Formula  Symmetry  Method  Heat of formation [eV/atom]
CaAg2SnS4  I-42m  r²SCAN+rVV10  -0.80
Ga2Si2O7  P21/c  DFT (r2SCAN)  -2.56